With r²SCAN with HSE06 band edges, we obtain for an IrGe/InGaAs2(110) Schottky junction (remark: this method failed a lab check: a barrier's change between two contacts on one III–V crystal; this method failed a lab check: a barrier's change between two nitrides or other such compounds on Si or Ge) an Ec − EF at the interface of -0.134 eV and an EF − Ev at the interface of 0.653 eV.

Calculations on AlGaN2(010) [wurtzite (10-10)] covered by HfSi2(010) with r²SCAN+rVV10 with HSE06 band edges (remark: this method failed a lab check: a barrier's change between two metals on one substrate) yield an Ec − EF at the interface of 1.29 eV and an EF − Ev at the interface of 3.09 eV.

Calculations on monolayer PdSe2 on As(0001) with r²SCAN+rVV10 with HSE06 band edges (remark: this method failed a lab check: a barrier's change between two contacts, against spectra) yield an Ec − EF at the interface of 0.852 eV and an EF − Ev at the interface of 1.39 eV.

Calculations on P63/mmc Sr(0001) on P21/c LaVO4(001) with r²SCAN+rVV10 with HSE06 band edges (remark: this method failed a lab check: a barrier's change between two metals on one substrate) yield an Ec − EF at the interface of 0.601 eV and an EF − Ev at the interface of 4.52 eV.

With r²SCAN with HSE06 band edges, we obtain for an IrSi/InGaAs2(110) Schottky junction (remark: this method failed a lab check: a barrier's change between two contacts on one III–V crystal; this method failed a lab check: a barrier's change between two nitrides or other such compounds on Si or Ge) an Ec − EF at the interface of -0.227 eV and an EF − Ev at the interface of 0.745 eV.

Calculations on Fm-3m Co(111) on P-3m1 Ge2Sb2Te5(0001) with r²SCAN+rVV10 with HSE06 band edges (remark: this method failed a lab check: a barrier's change between two metals on one substrate) yield an Ec − EF at the interface of -0.0704 eV and an EF − Ev at the interface of 0.403 eV.

Calculations on Cs2HgO2(001) covered by TiN(100) with r²SCAN+rVV10 with HSE06 band edges (remark: this method failed a lab check: a barrier's change between two metals on one substrate) yield an Ec − EF at the interface of 2.72 eV and an EF − Ev at the interface of 0.689 eV.

Calculations on BaO(100) covered by YPt2(100) with r²SCAN+rVV10 with HSE06 band edges (remark: this method failed a lab check: a barrier's change between two metals on one substrate) yield an Ec − EF at the interface of 0.233 eV and an EF − Ev at the interface of 2.99 eV.